Simulation summary

amorphous GeSe network, reaction Ge-Ge + NH3 → Ge-NH2 + H-Ge of one molecule with one Ge-Ge bond, at one 2.5 Å bond picked for a low transition state, with the attacked Ge bonded to 4 Ge, and the leaving Ge to 3 Se and 1 Ge at angles of 92°, 93° and 148° to the bond, with the molecule beside it, before it reacts by r²SCAN+rVV10 (remark: a learned potential made the glass) => net atomic charge on the attacked Ge (Bader) 0.44 e, Bader charge of the leaving germanium 0.63 e, QTAIM charge of the molecule's N atom -1.29 e, transferred-H Bader charge 0.45 e
amorphous GeSe2 network, reaction Ge-Se + HBr → Ge-Br + H-Se of one molecule with one Ge-Se bond, at one 2.44 Å bond picked for a low product, with the attacked Ge bonded to 2 Se, and the leaving Se to 2 Ge at an angle of 94° to the bond, before the molecule comes by r²SCAN+rVV10 (remark: a learned potential made the glass) => net atomic charge on the attacked Ge (Bader) 0.70 e, Bader charge of the leaving selenium -0.53 e